Simulation summary

- Au2Cu in Cmcm: PBEsol formation energy per atom -0.03 eV per atom